Simulation summary

Ni9Cu3Ge10Si2 [Pm, no. 6]
functional: r2SCAN+rVV10
volume: 13.5 Å³ per atom